compound	case	functional	remark	vL along c at constant D [km s⁻¹]
wurtzite AlN with 33.3% In on the cation sublattice	(0001) layer biaxially strained by -3%, one Al32In16N48 quasirandom cell, no configurational averaging	DFT-PBEsol	not checked against measurements	8.74
AlN (wurtzite), Mg content 8.33% and V content 4.17% of cation sites	fully relaxed, single Al42Mg4V2N48 SQS	DFT-PBEsol	-	10.18
AlN (wurtzite), Mg content 8.33% and Ti content 8.33% of cation sites	fully relaxed, single Al40Mg4Ti4N48 SQS	DFT-HSE06	-	10.21
GaN (wurtzite), Mg content 16.7% and Ta content 8.33% of cation sites	fully relaxed, single Ga36Mg8Ta4N48 SQS	DFT-PBEsol	not checked against measurements	7.11
wurtzite Al0.75Sc0.25N with 16.7% La on the cation sublattice	(0001) layer biaxially strained by +2%, one Al28Sc12La8N48 quasirandom cell, no configurational averaging	DFT-r2SCAN	not checked against measurements	7.42
wurtzite Al0.67Sc0.33N with 16.7% Lu on the cation sublattice	fully relaxed, single Al24Sc16Lu8N48 SQS	DFT-HSE06	-	6.89
wurtzite Zn0.67Mg0.33O with Se on 8.33% of the anion sites	stress-free, one quasi-random Zn32Mg16O44Se4 cell	DFT-PBEsol	not checked against measurements	6.43
GaN (wurtzite), Mg content 12.5% and Si content 12.5% of cation sites	fully relaxed, single Ga36Mg6Si6N48 SQS	DFT-r2SCAN	not checked against measurements	8.32
wurtzite GaN with B on 20.8% of the cation sites	stress-free, one quasi-random Ga38B10N48 cell	DFT (LDA)	not checked against measurements	7.93
wurtzite AlN with 33.3% Lu on the cation sublattice	fully relaxed, single Al32Lu16N48 SQS	DFT (LDA)	-	6.48
AlN (wurtzite), B content 8.33% and Lu content 8.33% of cation sites	fully relaxed, single Al40B4Lu4N48 SQS	r2SCAN+rVV10	-	9.44
wurtzite ZnO with Be on 8.33% of the cation sites	(0001) film at -1% biaxial strain, one quasi-random Zn44Be4O48 cell	DFT-PBEsol	not checked against measurements	6.73